DFT results

Q: What does hybrid DFT (HSE06) give for the (100) surface of CoPt2Ni (I4/mmm) (5.7 Å film)?
A: The calculated bandgap is 0.0 eV.

Q: What does DFT (LDA) give for RbMo3Se3 (P63/m)?
A: The calculated bandgap is 0.0 eV.

Q: What does r2SCAN+rVV10 give for rhombohedral Ni2 Se1 Y2 (R3̄m)?
A: The calculated bandgap is 0.0 eV.

Q: What does hybrid DFT (HSE06) give for a rhombohedral S1 Sb1 Sc2(112̄0) slab (R3m) (9.3 Å thick layer)?
A: The calculated bandgap is 0.0 eV.

Task: estimate the DFT (r2SCAN) result for a rhombohedral In2 Te3(101̄1) slab (R3̄c) (12.2 Å thick layer).
Answer: calculated bandgap 0.7 eV
Measurements on bulk In2 Te3 (β, F-43m) find a band gap of 1.02 eV (300 K, indirect, optical).

Q: What does HISS+SOC give for hexagonal Al5 Ga1 (P6̄m2)?
A: The calculated bandgap is 0.0 eV.

Q: What does AM05 give for a tetragonal In1 Mg2 Sn1 Sr1(100) slab (I4mm) (7.0 Å thick layer)?
A: The calculated bandgap is 0.0 eV.

Q: What does hybrid DFT (HSE06) give for a tetragonal Au2 Ir1 Mg3(101) slab (P4/mmm) (15.0 Å thick layer)?
A: The calculated bandgap is 0.0 eV.

Task: estimate the PBEsol+DMFT result for orthorhombic C1 N1 Nb2 (Imm2).
Answer: calculated bandgap 0.0 eV

Q: What does hybrid DFT (HSE06) give for monoclinic Co4 Ir8 Mo3 Ta1 (Cm)?
A: The calculated bandgap is 0.0 eV.

Task: estimate the hybrid DFT (HSE06) result for a monoclinic Cu6 Ge1 Zn5(001) slab (P2/m) (19.1 Å thick layer).
Answer: calculated bandgap 0.0 eV

Q: What does hybrid DFT (HSE06) give for Ca2TeF2 (Fmmm)?
A: The calculated bandgap is 2.3 eV.